First-principles data

Compound	Space group	System	Method	Result	expt.
orthorhombic NiIr2La2	Immm, orthorhombic	(100)-oriented surface, film thickness 8.5 Å	r²SCAN+rVV10	density of states within about 0.2 eV of the Fermi level 0.852 states/eV per atom	-
corundum-type Ga2O3	-	(0001)-oriented surface, film thickness 9.0 Å	HSE06@PBE	electron affinity 3.45 eV	Ga2O3 (C2/m): electron affinity 4 eV
monoclinic Zn8Mg2Se2TeS7	Pm, monoclinic	-	RS-DDH	calculated band gap 2.21 eV	-
tetragonal Pd2Ca2Sr	P4/mbm, tetragonal	-	DFT-PBEsol	lowest optical phonon at the zone centre (negative if imaginary) 58.80 cm⁻¹	-
MgCoNi2C	P4/mmm	-	AM05	density of states within about 0.4 eV of the Fermi level 0.650 states/eV per atom	-
hexagonal ZnTi6Te2	P-62m, hexagonal	-	DFT-HSE06	calculated band gap 0.00 eV	-
orthorhombic Al3Ti4	Cmmm, orthorhombic	neutral vacancy on the Al sublattice, 28-atom simulation cell, Al-rich chemical potentials	DFT-PBEsol	defect formation energy 2.54 eV	-
AlV2C MAX phase	P63/mmc, hexagonal	Cu replacing Al, dopant: Cu, 25%	HISS	density of states within about 0.4 eV of the Fermi level 0.402 states/eV per atom	-
SnGeSi4N8	I-4	neutral Si-on-N antisite (next to 2 Si), 28-atom cell, from the pure elements	SevenNet-0 (machine-learned potential)	defect formation energy 5.23 eV	-
tetragonal Zn3Au2Rh	P4/mmm, tetragonal	(110)-oriented surface, film thickness 6.4 Å	GAM	work function 4.49 eV	-
tetragonal La4Ba2Sb3O2	I4/mmm, tetragonal	(101)-oriented surface, film thickness 14.5 Å	DFT-r2SCAN	work function 2.46 eV	-
rhombohedral TaTiC	R3m, rhombohedral	Sn replacing Ta (site 1 of 2), substitution level 1/8	DFT-HSE06	density of states within about 0.4 eV of the Fermi level 0.446 states/eV per atom	-
GaAl5As5Sb	P3m1	Se substituting for Sb, 1 in 4	r²SCAN+rVV10	calculated widest gap near the Fermi level 1.041 eV; calculated gap between filled and empty levels 0.000 eV	-
tetragonal Al4Ti2Sc	I4/mmm, tetragonal	-	DFT-r2SCAN	lattice constant a 6.734 Å; lattice constant c 5.382 Å	-
NbPtCu	-	(11-20) film, about 9 Å thick, with Mn for the outermost Cu	DFT-HSE06	density of states within about 0.2 eV of the Fermi level 0.588 states/eV per atom; spin polarisation near the Fermi level 2.40 %; largest spin moment on one atom 4.302 μB	-
orthorhombic Al10Cu2Pt3Ag	Amm2, orthorhombic	-	EAM (force field)	shear modulus (Hill average) 46.20 GPa; Young's modulus (Hill average) 122.5 GPa; highest zone-centre vibration of the computed cell 327.0 cm⁻¹; energy of mixing from Ag2CuAl5 and Pt2CuAl5 in the Cmmm structure 29.04 meV/atom; Poisson's ratio (Hill average) 0.325; longitudinal speed of sound in a polycrystal 4.902 km/s	-